bare ruthenium(0001), H2 adsorbed on a full inhibitor layer of 2,2,6,6-tetramethyl-3,5-heptanedione (enol) (bound by Hthd → C11H19O2* + ½ H2; 1.9 per nm²), simulation cell cross-section 1.57 nm² by r²SCAN+rVV10 (remark: this method missed its lab check on layers' densities and losses) -> molecular adsorption energy (negative if bound) -0.64 eV
hydroxylated monoclinic HfO2(-111) surface with 2.3 terminal and 2.3 bridging OH groups per nm², HfCl4 adsorbed on a full inhibitor layer of (dimethylamino)trimethylsilane (bound by SiMe3(NMe2) + H* → SiC3H9* + C2H7N; 3.1 per nm²), less one molecule per cell,, simulation cell cross-section 1.31 nm² by rev-vdW-DF2//r²SCAN+rVV10 (remark: not checked against measurements; the reference layer relaxed to a lower form) -> molecular adsorption energy (negative if bound) -1.97 eV
bare copper(111), tetrakis(dimethylamido)hafnium adsorbed on a full inhibitor layer of 1,3-diisopropylimidazol-2-ylidene (bound by IiPr → IiPr*; 1.3 per nm²), simulation cell cross-section 1.48 nm² by optB88-vdW//r²SCAN+rVV10 (remark: not checked against measurements) -> molecular adsorption energy (negative if bound) -1.14 eV
clean TiN (100) facet, H2 adsorbed on a full inhibitor layer of benzotriazole (bound by benzotriazole → C6H4N3* + ½ H2; 5.0 per nm²), simulation cell cross-section 1.78 nm² by r²SCAN+rVV10 (remark: this method missed its lab check on layers' densities and losses) -> molecular adsorption energy (negative if bound) -0.17 eV
bare tungsten(110), bis(cyclopentadienyl)dihydridomolybdenum adsorbed on a full inhibitor layer of butanethiol (bound by BuSH → C4H9S* + ½ H2; 6.1 per nm²), less one molecule per cell,, simulation cell cross-section 1.48 nm² by rev-vdW-DF2//r²SCAN+rVV10 (remark: not checked against measurements; the reference layer relaxed to a lower form) -> molecular adsorption energy (negative if bound) -0.46 eV
amorphous SiO2 with 4.1 OH per nm², bis(ethylcyclopentadienyl)ruthenium adsorbed on a full inhibitor layer of (tert-butyl)(dimethylamino)dimethylsilane (bound by SiMe2(tBu)(NMe2) + H* → SiC6H15* + C2H7N; 2.1 per nm²), less one molecule per cell,, 1.45 nm² cell by r²SCAN+rVV10 (remark: not checked against measurements; one patch of a glass that a learned potential made; the slab has a lower form) -> molecular adsorption energy (negative if bound) -0.90 eV
amorphous Al2O3 with 7.2 OH per nm², H2 adsorbed on a full inhibitor layer of (dimethylamino)dimethyl(octyl)silane (bound by SiMe2(nOct)(NMe2) + H* → SiC10H23* + C2H7N; 2.7 per nm²), 1.11 nm² cell by HSE06-D3(BJ)//r²SCAN+rVV10 (remark: r2SCAN+rVV10 missed its lab check on layers' densities and losses; includes a surface proton's move; one patch of a glass that a learned potential made; the slab has a lower form) -> molecular adsorption energy (negative if bound) -0.17 eV
bare molybdenum(110), H2 adsorbed on a full inhibitor layer of HCOOH (bound by HCOOH → CHO2* + ½ H2; 7.2 per nm²), simulation cell cross-section 1.54 nm² by rev-vdW-DF2//r²SCAN+rVV10 (remark: r2SCAN+rVV10 missed its lab check on layers' densities and losses) -> molecular adsorption energy (negative if bound) -0.11 eV